gaseous SiCl2(OSiH3), name: dichloro(siloxo)silicon
functional: ωB97M-V//ωB97X-D3(BJ)
Si 3p weight in the excess-electron MO of the relaxed anion: 34 %
Si 3s weight in the excess-electron MO of the relaxed anion: 32 %
Cl 3p weight in the excess-electron MO of the relaxed anion: 27 %
rms radius of the added electron's orbital at the anion equilibrium geometry: 1.9 Å

gaseous SiH2(NCO), name: dihydrido(isocyanato)silicon
functional: ωB97M-V//ωB97X-D3(BJ)
Si 3p weight in the excess-electron MO of the relaxed anion: 62 %
Si 3s weight in the excess-electron MO of the relaxed anion: 20 %
H 1s weight in the excess-electron MO of the relaxed anion: 8 %
rms radius of the added electron's orbital at the anion equilibrium geometry: 1.9 Å

gaseous Ge(SiH3)4, name: tetrakis(silyl)germane
functional: ωB97M-V//ωB97X-D3(BJ)
Si 3p weight in the excess-electron MO of the relaxed anion: 39 %
Si 3s weight in the excess-electron MO of the relaxed anion: 16 %
Ge 4p weight in the excess-electron MO of the relaxed anion: 15 %
Ge 4s weight in the excess-electron MO of the relaxed anion: 15 %
H 1s weight in the excess-electron MO of the relaxed anion: 11 %
fraction of the excess-electron orbital not spanned by the occupied free-atom shells at the anion equilibrium geometry: 5 %

gaseous SiCl(OEt), name: chloro(ethoxo)silicon
functional: ωB97M-V//ωB97X-D3(BJ)
Si 3p weight in the excess-electron MO of the relaxed anion: 86 %
Cl 3p weight in the excess-electron MO of the relaxed anion: 5 %
fraction of the excess-electron orbital not spanned by the occupied free-atom shells at the anion equilibrium geometry: 4 %
rms radius of the added electron's orbital at the anion equilibrium geometry: 2.1 Å

gaseous SiH(OMe), name: hydrido(methoxo)silicon
functional: ωB97M-V//ωB97X-D3(BJ)
Si 3p weight in the excess-electron MO of the relaxed anion: 88 %
O 2p weight in the excess-electron MO of the relaxed anion: 6 %
fraction of the excess-electron orbital not spanned by the occupied free-atom shells at the anion equilibrium geometry: 4 %
rms radius of the added electron's orbital at the anion equilibrium geometry: 2.3 Å

gaseous SiMe2I, name: iododimethylsilicon
functional: ωB97M-V//ωB97X-D3(BJ)
Si 3p weight in the excess-electron MO of the relaxed anion: 50 %
Si 3s weight in the excess-electron MO of the relaxed anion: 22 %
I 5p weight in the excess-electron MO of the relaxed anion: 11 %
C 2p weight in the excess-electron MO of the relaxed anion: 7 %
H 1s weight in the excess-electron MO of the relaxed anion: 6 %
rms radius of the added electron's orbital at the anion equilibrium geometry: 2.0 Å

gaseous SiF(SH), name: fluoro(sulfanyl)silicon
functional: ωB97M-V//ωB97X-D3(BJ)
Si 3p weight in the excess-electron MO of the relaxed anion: 87 %
F 2p weight in the excess-electron MO of the relaxed anion: 5 %
rms radius of the added electron's orbital at the anion equilibrium geometry: 2.0 Å

gaseous SiF2(NMe2), name: (dimethylamido)difluorosilicon
functional: ωB97M-V//ωB97X-D3(BJ)
Si 3p weight in the excess-electron MO of the relaxed anion: 39 %
Si 3s weight in the excess-electron MO of the relaxed anion: 34 %
F 2p weight in the excess-electron MO of the relaxed anion: 11 %
N 2p weight in the excess-electron MO of the relaxed anion: 4 %
fraction of the excess-electron orbital not spanned by the occupied free-atom shells at the anion equilibrium geometry: 4 %
rms radius of the added electron's orbital at the anion equilibrium geometry: 1.7 Å

gaseous SiH(CF3), name: hydrido(trifluoromethyl)silicon
functional: ωB97M-V//ωB97X-D3(BJ)
Si 3p weight in the excess-electron MO of the relaxed anion: 94 %
rms radius of the added electron's orbital at the anion equilibrium geometry: 1.9 Å

gaseous Si(tBu)Cl2, name: (tert-butyl)dichlorosilicon
functional: ωB97M-V//ωB97X-D3(BJ)
Si 3p weight in the excess-electron MO of the relaxed anion: 43 %
Si 3s weight in the excess-electron MO of the relaxed anion: 22 %
Cl 3p weight in the excess-electron MO of the relaxed anion: 16 %
C 2p weight in the excess-electron MO of the relaxed anion: 12 %
rms radius of the added electron's orbital at the anion equilibrium geometry: 2.0 Å

gaseous Si(SiH3)F2, name: difluoro(silyl)silicon
functional: ωB97M-V//ωB97X-D3(BJ)
Si 3p weight in the excess-electron MO of the relaxed anion: 55 %
Si 3s weight in the excess-electron MO of the relaxed anion: 24 %
F 2p weight in the excess-electron MO of the relaxed anion: 10 %
H 1s weight in the excess-electron MO of the relaxed anion: 5 %
fraction of the excess-electron orbital not spanned by the occupied free-atom shells at the anion equilibrium geometry: 5 %
rms radius of the added electron's orbital at the anion equilibrium geometry: 2.0 Å

gaseous Si(nPr)Cl2, name: dichloro(propyl)silicon
functional: ωB97M-V//ωB97X-D3(BJ)
Si 3p weight in the excess-electron MO of the relaxed anion: 42 %
Si 3s weight in the excess-electron MO of the relaxed anion: 25 %
Cl 3p weight in the excess-electron MO of the relaxed anion: 18 %
C 2p weight in the excess-electron MO of the relaxed anion: 10 %
rms radius of the added electron's orbital at the anion equilibrium geometry: 2.0 Å

gaseous SiH2F2, name: difluorosilane
functional: ωB97M-V//ωB97X-D3(BJ)
remark: the ion is at best metastable
Si 3p weight in the excess-electron MO of the relaxed anion: 60 %
Si 3s weight in the excess-electron MO of the relaxed anion: 16 %
F 2p weight in the excess-electron MO of the relaxed anion: 16 %
fraction of the excess-electron orbital not spanned by the occupied free-atom shells at the anion equilibrium geometry: 5 %
rms radius of the added electron's orbital at the anion equilibrium geometry: 1.8 Å

gaseous SiH, name: silylidyne radical
functional: ωB97M-V//ωB97X-D3(BJ)
Si 3p weight in the excess-electron MO of the relaxed anion: 100 %
rms radius of the added electron's orbital at the anion equilibrium geometry: 2.0 Å

gaseous SiH(NEt2), name: (diethylamido)hydridosilicon
functional: ωB97M-V//ωB97X-D3(BJ)
remark: more diffuse functions might bind the anion more
Si 3p weight in the excess-electron MO of the relaxed anion: 81 %
N 2p weight in the excess-electron MO of the relaxed anion: 10 %
fraction of the excess-electron orbital not spanned by the occupied free-atom shells at the anion equilibrium geometry: 7 %
rms radius of the added electron's orbital at the anion equilibrium geometry: 2.5 Å

gaseous SiCl2(NEtMe), name: dichloro(ethylmethylamido)silicon
functional: ωB97M-V//ωB97X-D3(BJ)
Si 3p weight in the excess-electron MO of the relaxed anion: 37 %
Si 3s weight in the excess-electron MO of the relaxed anion: 30 %
Cl 3p weight in the excess-electron MO of the relaxed anion: 23 %
rms radius of the added electron's orbital at the anion equilibrium geometry: 1.9 Å

gaseous Si2H5Cl, name: chlorodisilane
functional: ωB97M-V//ωB97X-D3(BJ)
Si 3p weight in the excess-electron MO of the relaxed anion: 54 %
Si 3s weight in the excess-electron MO of the relaxed anion: 18 %
Cl 3p weight in the excess-electron MO of the relaxed anion: 15 %
H 1s weight in the excess-electron MO of the relaxed anion: 7 %
fraction of the excess-electron orbital not spanned by the occupied free-atom shells at the anion equilibrium geometry: 4 %
rms radius of the added electron's orbital at the anion equilibrium geometry: 2.3 Å

gaseous Si(SiCl3)Cl, name: chloro(trichlorosilyl)silicon
functional: ωB97M-V//ωB97X-D3(BJ)
Si 3p weight in the excess-electron MO of the relaxed anion: 82 %
Cl 3p weight in the excess-electron MO of the relaxed anion: 12 %
fraction of the excess-electron orbital not spanned by the occupied free-atom shells at the anion equilibrium geometry: 5 %
rms radius of the added electron's orbital at the anion equilibrium geometry: 1.9 Å

gaseous SiMe2(NHtBu), name: (tert-butylamido)dimethylsilicon
functional: ωB97M-V//ωB97X-D3(BJ)
Si 3p weight in the excess-electron MO of the relaxed anion: 57 %
Si 3s weight in the excess-electron MO of the relaxed anion: 20 %
H 1s weight in the excess-electron MO of the relaxed anion: 9 %
C 2p weight in the excess-electron MO of the relaxed anion: 6 %
fraction of the excess-electron orbital not spanned by the occupied free-atom shells at the anion equilibrium geometry: 4 %
rms radius of the added electron's orbital at the anion equilibrium geometry: 1.9 Å

gaseous SiH(NH2)2, name: diamidohydridosilicon
functional: ωB97M-V//ωB97X-D3(BJ)
Si 3p weight in the excess-electron MO of the relaxed anion: 61 %
Si 3s weight in the excess-electron MO of the relaxed anion: 22 %
H 1s weight in the excess-electron MO of the relaxed anion: 9 %
rms radius of the added electron's orbital at the anion equilibrium geometry: 1.8 Å

gaseous SiMe2(NHSiMe3), name: dimethyl(trimethylsilylamido)silicon
functional: ωB97M-V//ωB97X-D3(BJ)
Si 3p weight in the excess-electron MO of the relaxed anion: 58 %
Si 3s weight in the excess-electron MO of the relaxed anion: 20 %
H 1s weight in the excess-electron MO of the relaxed anion: 9 %
C 2p weight in the excess-electron MO of the relaxed anion: 6 %
rms radius of the added electron's orbital at the anion equilibrium geometry: 1.9 Å

gaseous SiHBr, name: bromosilylene
functional: ωB97M-V//ωB97X-D3(BJ)
Si 3p weight in the excess-electron MO of the relaxed anion: 91 %
Br 4p weight in the excess-electron MO of the relaxed anion: 7 %
rms radius of the added electron's orbital at the anion equilibrium geometry: 2.0 Å

gaseous SiH2F, name: fluorosilyl radical
functional: ωB97M-V//ωB97X-D3(BJ)
Si 3p weight in the excess-electron MO of the relaxed anion: 61 %
Si 3s weight in the excess-electron MO of the relaxed anion: 21 %
H 1s weight in the excess-electron MO of the relaxed anion: 9 %
F 2p weight in the excess-electron MO of the relaxed anion: 6 %
rms radius of the added electron's orbital at the anion equilibrium geometry: 1.7 Å

gaseous SiH2Me, name: dihydrido(methyl)silicon
functional: ωB97M-V//ωB97X-D3(BJ)
Si 3p weight in the excess-electron MO of the relaxed anion: 70 %
Si 3s weight in the excess-electron MO of the relaxed anion: 18 %
H 1s weight in the excess-electron MO of the relaxed anion: 7 %
rms radius of the added electron's orbital at the anion equilibrium geometry: 1.8 Å